First-principles data

MgO bulk phase (Fm-3m), etch reaction MgO(s) + 2 CH3COOH(g) → Mg(CH3COO)2(g) + H2O(g) by RPBE//r2SCAN+rVV10 (remark: only r2SCAN+rVV10 has a lab check's verdict) -> overall reaction energy per atom removed 0.29 eV
fivefold site of GaF$_{3}$(01$\bar{1}$2), reaction Ga* + 3 F* + 2 PMe3(g) → Ga vacancy + GaF3(PMe3)2(g) at a top Ga atom (originally bonded to 5 F), 2.01 nm^2 surface supercell by ωB97M-V//r2SCAN+rVV10 (remark: not checked against measurements) -> overall reaction energy per atom removed 2.17 eV
fluorinated α-Al$_{2}$O$_{3}$(0001), θ(F) = 15.3 nm⁻², reaction Al* + 3 F* + 3 SiI4(g) → Al vacancy + AlI3(g) + 3 SiFI3(g) at a top Al atom (originally bonded to 3 O and 3 F), 1.37 nm^2 surface supercell by RPBE//r2SCAN+rVV10 (remark: r2SCAN+rVV10 missed its lab check on which materials etch) -> overall reaction energy per atom removed 1.83 eV
amorphous-phase HfO$_{2}$, θ(F) = 6.7 nm⁻², reaction Hf* + 4 F* + PMe3(g) → Hf vacancy + HfF4(PMe3)(g) at a top Hf atom (originally bonded to 5 F and 1 O), 1.19 nm^2 surface supercell by HSE06-D3(BJ)//r2SCAN+rVV10 (remark: not checked against measurements; one patch of a glass that a learned potential made; the surface is metastable, as it has a lower form) -> overall reaction energy per atom removed 3.01 eV
LaF$_{3}$ bulk phase (P-3c1), etch reaction LaF3(s) + 3 HCOOH(g) → La(HCOO)3(g) + 3 HF(g) by rev-vdW-DF2//r2SCAN+rVV10 (remark: only r2SCAN+rVV10 has a lab check's verdict) -> overall reaction energy per atom removed 3.89 eV
alpha-AlF$_{3}$(11$\bar{2}$0), reaction Al* + 3 F* + 2 SiCl4(g) → Al vacancy + AlFCl2(g) + 2 SiFCl3(g) at a top Al atom (originally bonded to 5 F), 1.39 nm^2 surface supercell by r2SCAN+rVV10 (remark: this method missed its lab check on which materials etch) -> overall reaction energy per atom removed 3.63 eV
alpha-PdCl$_{2}$(110), reaction Pd* + 2 Cl* + Hacac(g) → Pd vacancy + PdCl(acac)(g) + HCl(g) at a top Pd atom (originally bonded to 4 Cl), 1.55 nm^2 surface supercell by RPBE//r2SCAN+rVV10 (remark: r2SCAN+rVV10 missed its lab check on which materials etch) -> overall reaction energy per atom removed 2.03 eV
CoCl$_{2}$ (10$\bar{1}$4) surface, reaction Co* + 2 Cl* + TMEDA(g) → Co vacancy + CoCl2(TMEDA)(g) (TMEDA = tetramethylethylenediamine) at a top Co atom (originally bonded to 5 Cl), 1.49 nm^2 surface supercell by rev-vdW-DF2//r2SCAN+rVV10 (remark: not checked against measurements) -> overall reaction energy per atom removed 0.03 eV
amorphous HfF4, reaction Hf* + 4 F* + 3 HCl(g) → Hf vacancy + HfFCl3(g) + 3 HF(g) at a top Hf atom (originally bonded to 6 F), 1.39 nm² cell by ωB97M-V//r2SCAN+rVV10 (remark: r2SCAN+rVV10 missed its lab check on which materials etch; one site of one small amorphous model) -> overall reaction energy per atom removed 3.61 eV
LiF bulk phase (Fm-3m), etch reaction LiF(s) + HCOOH(g) → Li(HCOO)(g) + HF(g) by RPBE//r2SCAN+rVV10 (remark: only r2SCAN+rVV10 has a lab check's verdict) -> overall reaction energy per atom removed 1.98 eV
YF$_{3}$ bulk phase (Pnma), etch reaction YF3(s) + 2 HNMe2(g) → YF(NMe2)2(g) + 2 HF(g) by rev-vdW-DF2//r2SCAN+rVV10 (remark: only r2SCAN+rVV10 has a lab check's verdict) -> overall reaction energy per atom removed 6.87 eV
Co(0001) with a single adatom, reaction Co* + 2 HCl(g) + 2 PMe3(g) → CoCl2(PMe3)2(g) + H2(g) at the added Co atom (originally bonded to 3 Co), 1.31 nm^2 surface supercell by RPBE//r2SCAN+rVV10 (remark: not checked against measurements; another spin state is close in energy) -> overall reaction energy per atom removed -2.05 eV
Mo(110) with an adatom, reaction Mo* + Hacac(g) → Mo(acac)(g) + 0.5 H2(g) at the added Mo atom (originally bonded to 4 Mo), 1.75 nm² cell by rev-vdW-DF2//r2SCAN+rVV10 (remark: not checked against measurements; another spin state is close in energy) -> overall reaction energy per atom removed 4.15 eV
bare (10$\bar{1}$0) surface of wurtzite ZnO, reaction Zn* + 2 HCl(g) + 2 CH3CN(g) → Zn vacancy holding 2 H + ZnCl2(CH3CN)2(g) at a top Zn atom (originally bonded to 3 O), 1.34 nm^2 surface supercell by RPBE//r2SCAN+rVV10 (remark: not checked against measurements) -> overall reaction energy per atom removed -2.17 eV
Cu$_{2}$O bulk phase (Pn-3m), etch reaction 1/2 Cu2O(s) + Hacac(g) → Cu(acac)(g) + 0.5 H2O(g) by HSE06-D3(BJ)//r2SCAN+rVV10 (remark: only r2SCAN+rVV10 has a lab check's verdict) -> overall reaction energy per atom removed 1.90 eV
F-terminated m-HfO$_{2}$($\bar{1}$11) (18.3 F nm⁻²), reaction Hf* + 4 F* + 3 Zn(C2H5)2(g) → Hf vacancy + HfF(C2H5)3(g) + 3 ZnF(C2H5)(g) at a top Hf atom (originally bonded to already come out onto the surface, 6.3 Å from its site, and has 6 F), rebuilt surface, 1.31 nm² simulation cell by r2SCAN+rVV10 (remark: this method missed its lab check on which materials etch; the surface has many rebuilt forms, and lower ones may exist; the surface is metastable, as it has a lower form) -> overall reaction energy per atom removed 6.37 eV